HSE06 on r2SCAN geometries run on low-density non-crystalline InGaZnO4 (mass density 5.24 g/cm³), O atom (bonded to 1 In and 2 Ga at 1.85 to 2.17 Å), pristine, quenched model 5 (remark: such values missed their lab check; a learned potential made the glass) finished: quadrupole coupling C_Q of ¹⁷O = 4.22 MHz
r²SCAN run on amorphous 1:3:6 indium-gallium-zinc oxide, O atom (bonded to 1 Ga and 2 Zn; 2.51 Å from the defect) at an O vacancy (charge +2; the missing O was bonded to 1 In and 3 Zn; nearest metals Zn at 2.2 Å, In at 2.4 Å, Zn at 2.8 Å, Ga at 3.0 Å and Zn at 3.0 Å) (remark: such values missed their lab check; a learned potential made the glass) finished: quadrupole coupling C_Q of ¹⁷O = 3.45 MHz, field-gradient asymmetry η = 0.38
LAK on r2SCAN geometries run on amorphous 1:2:1 indium-gallium-zinc oxide, O atom (bonded to 1 Ga and 2 Zn; 3.11 Å from the defect) at an O vacancy (charge +2; the missing O was bonded to 2 Ga and 1 Zn; nearest metals Zn at 2.2 Å, Ga at 2.3 Å, Ga at 2.6 Å, Zn at 3.3 Å and Zn at 3.5 Å) (remark: such values missed their lab check; a learned potential made the glass) finished: quadrupole coupling C_Q of ¹⁷O = 3.66 MHz
r²SCAN run on amorphous In-Ga-Zn oxide (In:Ga:Zn = 2:1:2), O atom (bonded to 2 In and 1 Ga; 3.36 Å from the defect) at an O vacancy holding one H (charge +1; as H on metal; the missing O was bonded to 3 In; nearest metals In at 2.1 Å, In at 2.1 Å, In at 2.6 Å, In at 3.3 Å and Zn at 3.5 Å) (remark: such values missed their lab check; a learned potential made the glass; the sign means little, as η is near 1) finished: quadrupole coupling C_Q of ¹⁷O = 3.53 MHz, field-gradient asymmetry η = 0.96
r²SCAN run on amorphous 1:3:2 indium-gallium-zinc oxide, O atom (bonded to 3 Ga and 1 Zn; 3.50 Å from the defect) at interstitial H (charge -1; as H on metal; nearest metals In at 1.8 Å, Ga at 2.7 Å, Ga at 2.7 Å, Zn at 2.8 Å and Zn at 2.9 Å) (remark: such values missed their lab check; a learned potential made the glass; usually not the lowest form at this charge) finished: quadrupole coupling C_Q of ¹⁷O = -2.46 MHz, field-gradient asymmetry η = 0.51